Computed values

crystal; space group; case; functional; remark; result
hexagonal germanium(IV) oxide; -; Au substituting for Ge (Au_Ge); HSE06; -; "r_min(Au–O), charge state q = +3 1.87 angstrom; Δr(Au) from the lattice site, q = +3 1.37 angstrom; r_min(Au–O), charge state q = +2 1.88 angstrom; Δr(Au) from the lattice site, q = +2 1.06 angstrom; r_min(Au–O), charge state q = +1 1.94 angstrom; Δr(Au) from the lattice site, q = +1 1.27 angstrom"
adlayer of iPr-amd on Al-terminated Ni2Al3(10-11); -; 1.93 nm² cell, iPr-amd: N,N'-diisopropylacetamidinate; optB88-vdW//rev-vdW-DF2; not checked against measurements; "average formation energy per adsorbate at a coverage of 0.5 nm⁻², relative to gas-phase CH4, NH3 and H2 3.99 eV; average formation energy per adsorbate at a coverage of 1.0 nm⁻², relative to gas-phase CH4, NH3 and H2 3.96 eV; average formation energy per adsorbate at a coverage of 1.6 nm⁻², relative to gas-phase CH4, NH3 and H2 4.08 eV; average formation energy per adsorbate at a coverage of 2.1 nm⁻², relative to gas-phase CH4, NH3 and H2 4.22 eV"
O vacancy with added NH near the interface of SiO2 on the polar faces of 4H-SiC (model 3); -; 0.8 Å into the a-SiO2 from interface 1, (0001) Si face of 4H-SiC in contact with SiO2; HISS; "one site in one model; the passivant doesn't stay bonded at the defect; its rebonding leaves an atom further out short of a bond; not checked against measurements"; binding energy with respect to a gas-phase NH radical, positive when bound, with charge q = +1 before and after 5.78 eV
P21/c HfO2 with 3.12% of the cations replaced by Si and 3.12% by Ce; -; zero pressure, one Hf30SiCeO64 SQS; r²SCAN+rVV10; -; "mass per unit volume 9.857 g/cm³; effective polar phonon wavenumber 342 cm⁻¹"
amorphous In-Ga oxide (In:Ga = 1:5); -; "O atom (bonded to 2 In and 2 Ga; 3.91 Å from the defect) at an O vacancy (charge +2; the missing O was bonded to 1 In and 2 Ga; nearest metals Ga at 2.1 Å, Ga at 2.3 Å, In at 2.4 Å, Ga at 3.1 Å and Ga at 3.2 Å)"; HSE06 on r²SCAN geometries; "such values missed their lab check; a learned potential made the glass; includes a lasting rearrangement of the glass"; NQCC C_Q for ¹⁷O 2.55 MHz
gaseous MoCl2I2; -; -; r²SCAN-D4//ωB97X-D3(BJ); the singlet is spin-contaminated, so the true gap may be twice this; singlet–triplet energy difference (singlet minus triplet) 40.4 kJ/mol
amorphous multicomponent oxide with In, Ga and Zn cations in a mole ratio of 2:1:3; -; "O atom (bonded to 1 In, 1 Ga and 2 Zn; 3.02 Å from the defect) at an O vacancy with two H 3.6 and 3.9 Å away (charge +2; as one H on metal and a hydroxyl; the missing O was bonded to 1 In and 3 Zn; the metals nearest to the vacant site are Zn at 1.7 Å, Zn at 2.2 Å, Zn at 2.2 Å, In at 2.5 Å and Zn at 3.0 Å)"; HSE06 on r²SCAN geometries; "such values missed their lab check; a learned potential made the glass"; NQCC C_Q for ¹⁷O 4.20 MHz
single vanadium atom on the (111) face of platinum; -; -; RPBE; "the same calculation in r2SCAN+rVV10 missed its lab check on metal adatoms; functionals disagree on its spin"; energy of adsorption from the free atom (negative for stable adsorption) -4.967 eV
lead zirconate titanate 50/50; R3m, rhombohedral; Ba substituting for Zr (Ba_Zr); HSE06; this charge state isn't settled; "r_min(Ba–O), charge state q = +2 2.43 angstrom; Δr(Ba) from the lattice site, q = +2 0.76 angstrom; r_min(Ba–O), charge state q = +1 2.51 angstrom; Δr(Ba) from the lattice site, q = +1 0.85 angstrom; r_min(Ba–O), charge state q = 0 2.51 angstrom; Δr(Ba) from the lattice site, q = 0 0.84 angstrom"
monoclinic zirconium(IV) oxide; -; Co substituting for Zr (Co_Zr), charge -2, spin 3/2, about C1 symmetry, nucleus: Co with 6 O at 2.06 to 2.32 Å, part of the defect and with the most spin; PBEsol on HSE06 geometries; "transition-metal guests' couplings missed their lab check; the orbital term is left out, and may be large"; "⁵⁹Co isotropic hyperfine parameter a -145 MHz; ⁵⁹Co anisotropic HFCC T (A_∥ = a_iso + 2T) 19.0 MHz"
otherwise H-covered Ge(110); -; "reaction GeCl2(g) → GeCl2* (addition to dangling bonds; the Ge atom bridges the two sites) at two bonded surface atoms (bare Ge and bare Ge), 1.36 nm² cell"; HSE06-D3(BJ)//r²SCAN+rVV10; "r2SCAN+rVV10 missed its lab check on barriers; a barrierless path may exist; a lower path may exist"; "E_a (relative to the adsorbed state) 0.19 eV; energy of the transition state above the separated reactants -0.82 eV; reverse barrier 0.27 eV"
Cl occupying the oxygen site in a-InGaZnO4 cooled from the melt at 3 K/ps; -; site mean; r2SCAN; "a learned potential made the glass; not checked against measurements; some of the neutral vacancies are shallow in r2SCAN, and may ionise in a larger cell"; Fermi level, counted upwards from the conduction band minimum, at which the ion takes two electrons and parts into a neutral O vacancy and a distant ion (charge +1) 0.64 eV
hydroxylated α-Al2O3(0001), with 15.3 bridging OH per nm²; -; "band of the O-H stretch of weakly hydrogen-bonded OH bonded to two Al (the 3rd highest in wavenumber of 3 such; one mode per cell) at the reacting site after the step Ru(dmbd)(CO)3 → Ru(dmbd)(CO)2* + CO (dmbd = 2,3-dimethylbutadiene), 1.4 nm² cell"; r²SCAN+rVV10; "such values missed their lab check in r2SCAN+rVV10; the product may have lower forms"; "harmonic normal-mode frequency 3714 cm⁻¹; ω_harm (D in place of H) 2702 cm⁻¹"
zirconium boride; P6/mmm, hexagonal; migration of the Pt interstitial; r2SCAN; "not checked against measurements; may not be converged with the cell's size; a lower path may be missing"; formation energy of the highest transition state for Pt migration, referenced to bulk Pt 11.52 eV
antiparallel bilayer of H-WTe2 on GaS in AbbA AcA stacking; -; stacking order: bottom → top, anions: uppercase, in-plane lattices: strained to match; optB86b-vdW; "not checked against measurements; sensitive to the choice of valence shells"; "ΔE vs. AbbA BaB stacking 72.63 meV per unit cell; vertical separation between the closest atomic planes of neighboring layers 3.932 angstrom"
transition state in the aqueous oxidation of the Si-H bond of SiH(CH3)2-H (a cluster model of hydrogen-rich SiC or SiCO) by peracetic acid; -; "3 further explicit waters, etchant at 1 mol/L, one-step oxidation; at this point: Si-O forms, H-O forms, Si-H breaks, O-O breaks and 2 H transfers"; ωB97M-V/SMD//B3LYP-D4; probably too high, as this functional overestimates saddles with a long O-O bond; "WBI(Si–H_leaving) 0.61; IAO net charge q(Si) of the central atom 1.11 e; IAO charge q(H) of the leaving atom -0.06 e; Si-O Wiberg bond order (forming bond) 0.10"
Si(100)-(2×1)-H with singly H-terminated dimer atoms; -; reaction Si-H* + Cu(hfac)2 → Si-Cu(hfac)* + Hhfac (ligand exchange on a hydrogen-ended surface), in-plane supercell area 1.18 nm²; RPBE//r²SCAN+rVV10; not checked against measurements; max(E_j − E_i) over all states i and later states j of the reaction path, including the desorbed state 1.81 eV
polar Pca2₁ Hf0.5Zr0.5O2 containing La on 12.5% of cation sites together with compensating O-site vacancies on 3.12% of O sites; -; film constrained in plane to the (111) net of the polar phase, biaxially strained by 0%, own lowest-energy orientation, alloy modeled by one Hf14Zr14La4O62 SQS; r²SCAN+rVV10; -; "O effective coordination number 3.2; mean bond length around O 2.145 angstrom"
[RuO2(C2H3O2)(OH)(H2O)](aq); -; "trigonal bipyramidal, triplet, ligand bound by 1 carboxyl O; ligand, in any protonation state: acetate"; ωB97M-V/SMD//B3LYP-D4 with 12 explicit outer waters; -; sum of IAO charges on the outer-shell water molecules 0.20 e
CH3CH2OH* → CH3CHOH* + H* step on ruthenium(0001) carrying 3.1 preadsorbed N,N'-dimethylacetamidinate (Me-amd) ligands per nm²; -; 1.59 nm² cell, Me-amd: N,N'-dimethylacetamidinate; rev-vdW-DF2; this method missed its lab check on clean surfaces' barriers; "transition-state energy relative to the adsorbed reactant 1.06 eV; transition-state energy relative to the separately adsorbed products 0.70 eV; E_TS − E(gas-phase reactant) 0.61 eV"
N_O near the Al2O3/Al0.25Ga0.75N(0001) interface; -; depth 4.7 Å in a-Al2O3 from interface 1 with the Ga face (0001) of Al0.25Ga0.75N, site with 3 Al neighbours; r2SCAN; "one site in one model; a metastable level in HSE06; the glass itself may hold the carrier; includes a wider rearrangement of the stack; the same calculation in HSE06 missed its lab check"; E(+2/+1) − E_V, with E_V of Al0.25Ga0.75N 0.81 eV
ferroelectric lithium metatantalate; -; Ce substituting for Li (Ce_Li); DD-RSH-CAM; not checked against measurements; "no-phonon line energy for hole trapping by the defect in charge state +2 3.74 eV; lattice relaxation energy for hole capture by the +2 charge state 1.17 eV; ⟨ħω⟩ (h⁺ capture, initial q = +2) 71 meV; lower-bound estimate of the Huang–Rhys parameter S for hole trapping in charge state +2 16.4; classical activation energy for non-radiative capture of a hole by the defect with charge +2 1.43 eV; PL band maximum ħω_max for radiative capture of a VBM hole in charge state +2 2.58 eV"
elementary step CH3N(CH3)CH2CH2NCH3* + * → CH3N(CH3)CH2CHNCH3* + H* on NiAl(100) with Al termination; -; -; harmonic transition-state theory on RPBE//rev-vdW-DF2; -; "log₁₀ of the forward rate constant k_f (s⁻¹) at 200 °C 5.5; log₁₀ of the forward rate constant k_f (s⁻¹) at 300 °C 6.9; log₁₀ of the forward rate constant k_f (s⁻¹) at 400 °C 7.9; log10 of the reverse rate constant in s⁻¹ at 300 °C, per site at unit coverages 1.0"
fourth intermediate in the aqueous cleavage of the Si-O bond of SiF3-OAl(OH)3⁻ (a cluster model of a silicate of Al) by HF with H3O⁺; -; "3 further explicit waters, etchant at 1 mol/L, its parts already together, associative path; at this point: adduct"; ωB97M-V/SMD//B3LYP-D4; -; "WBI(Si–O_leaving) 0.45; IAO net charge q(Si) of the central atom 1.97 e; IAO charge q(O) of the leaving atom -0.85 e"
clean, dimerized Si0.5Ge0.5(100) with p(2x2) dimer buckling; -; N atom (bonded to H and 2 Si, and to Si of the surface) of intact adsorbed SiMe3(NHSiMe3), coverage = 0.82/nm2; r²SCAN ΔSCF on r²SCAN+rVV10 geometries; "not checked against measurements; one random arrangement of the alloy"; "N 1s CLS vs. N bonded to H and 2 Si in gas-phase SiMe3(NHSiMe3) 1.38 eV; initial-state part of the N 1s shift (relative to N bonded to H and 2 Si in gaseous SiMe3(NHSiMe3)) 3.56 eV; final-state (screening) part of the N 1s shift (relative to N bonded to H and 2 Si in gaseous SiMe3(NHSiMe3)) -2.18 eV"
ligand exchange Mo(N(CH3)2)4 + SiH2I2 → Mo(N(CH3)2)3I + SiH2IN(CH3)2 in the gas phase; -; -; r²SCAN-D4//ωB97X-D3(BJ); "not checked against measurements; part of the path wasn't followed, so the barrier may be higher; one step's saddle wasn't found in DFT"; singlet TS enthalpy at 298 K with respect to the isolated reactants (step 2 of 2) 20.9 kJ/mol
isolated slab with 8 metal-atom layers built from bulk P42/nmc HfO2 in the (100) orientation; -; Miller indices refer to a 3.6 × 3.6 × 5.2 Å cell, 1 O per 37 Å² cell on each surface replaced by 2 F each; r²SCAN+rVV10; "not checked against measurements; it may have no barrier to the lower form; only metastable"; "ECoN in cation layer 1 from the surface (mean of both sides) 5.7; ECoN in cation layer 2 from the surface (mean of both sides) 7.0; ECoN in cation layer 3 from the surface (mean of both sides) 6.6; ECoN in cation layer 4 from the surface (mean of both sides) 6.8"
amorphous In-Zn oxide (In:Zn = 1:3); -; "Zn atom (bonded to 4 O; 3.83 Å from the defect) at interstitial H (charge +1; as a hydroxyl; nearest metals Zn at 2.4 Å, Zn at 2.4 Å, Zn at 2.6 Å, Zn at 2.6 Å and In at 2.6 Å)"; LAK on r²SCAN geometries; "such values missed their lab check; a learned potential made the glass"; ⁶⁷Zn quadrupolar coupling constant C_Q 16.2 MHz
MgZnSe2; P-4m2; In on Zn's site, an ordered alloy; r²SCAN+rVV10; this charge state isn't settled; "r_min(In–Se), charge state q = 0 2.75 angstrom; Δr(In) from the lattice site, q = 0 0.02 angstrom"
polar orthorhombic (Pca21) Hf0.5Zr0.5O2 with Sc on 12.5% of the cation sites and compensating vacancies on 3.12% of the O sites; -; (111) film at +2% biaxial strain, one quasi-random Hf14Zr14Sc4O62 cell, uniform polarization reversal with oxygen crossing the cation planes, through Pbcm; r2SCAN; "the same calculation in r2SCAN+rVV10 missed its lab check; the polar phase is strongly distorted; real films switch at far lower fields"; "forward intrinsic coercive field (maximum-slope estimate from the switching path) 21.2 MV/cm; E_c,int from the path's maximum slope, backward direction 16.3 MV/cm"
amorphous multicomponent oxide with In, Ga and Zn cations in a mole ratio of 2:1:2; -; "Ga atom (bonded to 4 O; 2.82 Å from the defect) at an O vacancy (charge +2; the missing O was bonded to 2 In, 1 Ga and 1 Zn; nearest metals Zn at 2.0 Å, Ga at 2.5 Å, In at 2.6 Å, In at 2.7 Å and Ga at 2.8 Å)"; LAK on r²SCAN geometries; "such values missed their lab check; a learned potential made the glass"; ⁷¹Ga C_Q 14.6 MHz
Al(C2H5)3I* + Cu* → Al(C2H5)2I* + Cu(C2H5)* step on Al/Cu-terminated η2-phase CuAl(001) in the b < c < a axis setting; -; -; harmonic transition-state theory on optB88-vdW//rev-vdW-DF2; "the same calculation in rev-vdW-DF2 missed its lab check on barriers; the path's real top is probably higher; only an estimate, as no saddle converged"; "log10 of the forward rate coefficient in s⁻¹ per surface site at 200 °C, for unit coverages of the reactants 4.6; log10 of the forward rate coefficient in s⁻¹ per surface site at 300 °C, for unit coverages of the reactants 6.0; log10 of the forward rate coefficient in s⁻¹ per surface site at 400 °C, for unit coverages of the reactants 7.0; log10 of the reverse rate constant in s⁻¹ at 300 °C, per site at unit coverages -0.3"